Simulation summary

We ran PBE0-D3(BJ)//ωB97X-D3(BJ) on the gas-phase dissociative ionization e⁻ + SiCl3(hfac) → SiCl2(hfac) + Cl⁺ + 2 e⁻ (hfac: hexafluoroacetylacetonato) (remark: not checked against measurements) and found that its thermodynamic energy threshold E$_{thr}$ at 0 K is 15.29 eV. When the gas-phase dissociative ionization e⁻ + ScCp2(SiH3) → ScCp(SiH3) + Cp⁺ + 2 e⁻ is calculated with B2GP-PLYP-D3(BJ)//ωB97X-D3(BJ) (remark: not checked against measurements), the thermodynamic energy threshold E$_{thr}$ at 0 K is 12.92 eV. We ran B2GP-PLYP-D3(BJ)//ωB97X-D3(BJ) on the gas-phase dissociative ionization e⁻ + W(C2Me2)(CO)5 → W(C2Me2)(CO)4 + CO⁺ + 2 e⁻ (C2Me2: 2-butyne) (remark: not checked against measurements) and found that its thermodynamic energy threshold E$_{thr}$ at 0 K is 14.94 eV. We ran B2GP-PLYP-D3(BJ)//ωB97X-D3(BJ) on the gas-phase dissociative electron attachment e⁻ + PdCpH → PdCp⁻ (rearranged) + H (remark: not checked against measurements) and found that its thermodynamic energy threshold E$_{thr}$ at 0 K is 1.04 eV.